Computed values

* La2PdSe4 in I4/mmm: r2SCAN+rVV10 formation energy -1.61 eV per atom
* Ba12Ni2Sn5 in P3, no spin: r²SCAN density 5.04 g/cm³, E_coh 3.17 eV per atom, total DOS at the Fermi energy 0.126 per eV per atom
* CsNdO₂ in P6₃/mmc: PBE (remark: 4f levels left out) computed lowest direct bandgap 2.98 eV
* Sr₃SbTe₂ in P6₃/mcm, spin polarization neglected: PBE average volume per atom 38.4 Å³ per atom
* K2NaScP2 in Ibam: HSE06 computed lowest direct bandgap 2.26 eV
* Rb2GeBr5Cl in I4mm: HSE06+D3 computed lowest direct bandgap 1.80 eV, density 4.19 g/cm³, E_hull (compound itself excluded from the hull) 4 meV/atom
* Ta₂O₃ in R3̄, spin polarization neglected: PBE computed energy band gap 0.50 eV
* Li₂MnOS in Imma: r²SCAN magnetization M 0.00 μB/atom
* MnHfTaO₆ in Fdd2: PBE density 7.15 g/cm³, E_hull (compound itself excluded from the hull) 46 meV/atom, E_coh 6.80 eV per atom
* Cr₂MnFe₂B₂ in Cmmm: r²SCAN density 6.96 g/cm³, E_hull (compound itself excluded from the hull) 111 meV/atom, E_coh 4.70 eV per atom, total DOS at the Fermi energy 0.47 per eV per atom
* KNiIO₆ in P312: r2SCAN+rVV10 density 4.21 g/cm³, E_hull (compound itself excluded from the hull) -8 meV/atom, E_coh 3.62 eV per atom
* BaAl₂O₄ in P6₃22: r²SCAN density 4.07 g/cm³, E_hull (compound itself excluded from the hull) -20 meV/atom, E_coh 6.26 eV per atom [measured: BaAl2O4 (P63): density = 3.99 g/cm³]